Calculated properties

Q: What does DFT (r2SCAN) give for substitutional Te on the O site in monoclinic HfO2 (P21/c) (at the O site with 4 Hf neighbors (average distance 2.20 Å), spin moment 0 μB in the +4 charge state and 1 μB in the +3 charge state) (remark: it has rearranged away from the named sites; one charge is never the lowest (negative U); an unsure charge correction; such values missed their lab check)?
A: The E(q = +4, Req of q = +3) − E(q = +4, Req of q = +4) is 1.47 eV, the S (q = +4, from the q = +3 geometry) is 43, the effective phonon energy at charge +4, +4/+3 configuration coordinate is 30 meV, the E(q = +3, Req of q = +4) − E(q = +3, Req of q = +3) is 1.37 eV, the S (q = +3, from the q = +4 geometry) is 48 and the effective phonon energy at charge +3, +4/+3 configuration coordinate is 24 meV.

Task: estimate the hybrid DFT (HSE06) result for substitutional Sr on the Ga site in wurtzite GaN (P63mc) (spin-polarized, total moment 1 μB at charge state 0 and 0 μB at charge state -1) (remark: such values missed their lab check).
Answer: E(q = 0, Req of q = -1) − E(q = 0, Req of q = 0) 0.55 eV, S (q = 0, from the q = -1 geometry) 17, effective phonon energy at charge 0, 0/-1 configuration coordinate 26 meV, E(q = -1, Req of q = 0) − E(q = -1, Req of q = -1) 0.66 eV, S (q = -1, from the q = 0 geometry) 20 and effective phonon energy at charge -1, 0/-1 configuration coordinate 28 meV

Q: What does hybrid DFT (HSE06) give for interstitial Ag in β-Si3N4 (P63/m) (net spin 1 μB at charge -2 and 0 μB at charge -3) (remark: one charge is never the lowest (negative U); such values missed their lab check)?
A: The E(q = -2, Req of q = -3) − E(q = -2, Req of q = -2) is 0.77 eV, the S (q = -2, from the q = -3 geometry) is 12, the effective phonon energy at charge -2, -2/-3 configuration coordinate is 56 meV, the E(q = -3, Req of q = -2) − E(q = -3, Req of q = -3) is 0.78 eV, the S (q = -3, from the q = -2 geometry) is 11 and the effective phonon energy at charge -3, -2/-3 configuration coordinate is 60 meV.

Task: estimate the hybrid DFT (HSE06) result for substitutional Cu on the Hf site in ZrHfO4 (Pc) (spin-polarized, total moment 1 μB at charge state -2 and 0 μB at charge state -3) (remark: such values missed their lab check).
Answer: E(q = -2, Req of q = -3) − E(q = -2, Req of q = -2) 1.41 eV, S (q = -2, from the q = -3 geometry) 48, effective phonon energy at charge -2, -2/-3 configuration coordinate 25 meV, E(q = -3, Req of q = -2) − E(q = -3, Req of q = -3) 1.06 eV, S (q = -3, from the q = -2 geometry) 44 and effective phonon energy at charge -3, -2/-3 configuration coordinate 19 meV

Task: estimate the hybrid DFT (HSE06) result for Ga on Si's site next to a vacancy of C in 4H-SiC (P63mc) (on the hexagonal site of Si and the quasi-cubic site of C, net spin 1 μB at charge 0 and 0 μB at charge -1, in a metastable form at charge 0) (remark: such values missed their lab check).
Answer: E(q = 0, Req of q = -1) − E(q = 0, Req of q = 0) 0.64 eV, S (q = 0, from the q = -1 geometry) 19, effective phonon energy at charge 0, 0/-1 configuration coordinate 29 meV, E(q = -1, Req of q = 0) − E(q = -1, Req of q = -1) 0.58 eV, S (q = -1, from the q = 0 geometry) 15 and effective phonon energy at charge -1, 0/-1 configuration coordinate 34 meV

Task: estimate the DFT (r2SCAN) result for a S substitutional adjacent to a C interstitial in diamond cubic Si (Fd-3m) (spin-polarized, total moment 1 μB at charge state +1 and 0 μB at charge state 0) (remark: the same atoms are lower as another defect; one charge would lose its carrier to a band; such values missed their lab check).
Answer: E(q = +1, Req of q = 0) − E(q = +1, Req of q = +1) 0.07 eV, S (q = +1, from the q = 0 geometry) 2.5, effective phonon energy at charge +1, +1/0 configuration coordinate 29 meV, E(q = 0, Req of q = +1) − E(q = 0, Req of q = 0) 0.09 eV, S (q = 0, from the q = +1 geometry) 2.7 and effective phonon energy at charge 0, +1/0 configuration coordinate 32 meV

Task: estimate the DD-r2SCAN result for substitutional Fe on the Al site in α-Al2O3 (R-3c) (spin-polarized, total moment 4 μB at charge state -1 and 3 μB at charge state -2) (remark: such values missed their lab check).
Answer: E(q = -1, Req of q = -2) − E(q = -1, Req of q = -1) 1.24 eV, S (q = -1, from the q = -2 geometry) 19, effective phonon energy at charge -1, -1/-2 configuration coordinate 56 meV, E(q = -2, Req of q = -1) − E(q = -2, Req of q = -2) 1.21 eV, S (q = -2, from the q = -1 geometry) 19 and effective phonon energy at charge -2, -1/-2 configuration coordinate 53 meV

Q: What does DFT (r2SCAN) give for substitutional Si on the N site in w-AlN (spin-polarized, total moment 3 μB at charge state +2 and 2 μB at charge state +1) (remark: the spin is unsure; such values missed their lab check)?
A: The E(q = +2, Req of q = +1) − E(q = +2, Req of q = +2) is 0.67 eV, the S (q = +2, from the q = +1 geometry) is 13, the effective phonon energy at charge +2, +2/+1 configuration coordinate is 42 meV, the E(q = +1, Req of q = +2) − E(q = +1, Req of q = +1) is 0.72 eV, the S (q = +1, from the q = +2 geometry) is 14 and the effective phonon energy at charge +1, +2/+1 configuration coordinate is 42 meV.

Task: estimate the DFT (r2SCAN) result for an oxygen divacancy in beta-Ga2O3 (on O bonded to 3 Ga at 1.91 Å on average and O bonded to 3 Ga at 1.87 Å on average, magnetization 1 μB per cell at charge +3 and 0 μB per cell at charge +2, not the lowest-energy form at charge +3) (remark: one charge is never the lowest (negative U); the pair isn't bound at some charges; one charge would lose its carrier to a band; from an extrapolated curve; such values missed their lab check).
Answer: E(q = +3, Req of q = +2) − E(q = +3, Req of q = +3) 0.97 eV and S (q = +3, from the q = +2 geometry) 40

Q: What does DFT (r2SCAN) give for an O vacancy defect adjacent to a H interstitial in ZnGaInO4 (P2/m) (with an ordered cation distribution, O site with local environment 1 Ga + 3 In, mean neighbour distance 2.15 Å, net spin moment 0 μB when the charge is +3 and 1 μB when it is +2, in a metastable geometry when it is +2) (remark: one charge is never the lowest (negative U); the pair isn't bound at some charges; such values missed their lab check)?
A: The E(q = +3, Req of q = +2) − E(q = +3, Req of q = +3) is 0.78 eV, the S (q = +3, from the q = +2 geometry) is 30, the effective phonon energy at charge +3, +3/+2 configuration coordinate is 20 meV, the effective phonon energy at charge +2, +3/+2 configuration coordinate is 16 meV and the photoluminescence linewidth at 0 K for recombination of a valence-band hole with the defect in charge state +2 is 0.41 eV.

Q: What does hybrid DFT (HSE06) give for a N substitutional in alpha-Ge (M_tot = 1 μ_B at q = 0, M_tot = 0 μ_B at q = -1, metastable state at q = 0) (remark: from an extrapolated curve; such values missed their lab check)?
A: The E(q = 0, Req of q = -1) − E(q = 0, Req of q = 0) is 0.38 eV and the S (q = 0, from the q = -1 geometry) is 24.

Task: estimate the hybrid DFT (HSE06) result for substitutional Si on the Zr site in m-ZrO2 (M_tot = 1 μ_B at q = +1, M_tot = 0 μ_B at q = 0, metastable state at q = +1) (remark: from an extrapolated curve; such values missed their lab check).
Answer: E(q = +1, Req of q = 0) − E(q = +1, Req of q = +1) 1.18 eV and S (q = +1, from the q = 0 geometry) 29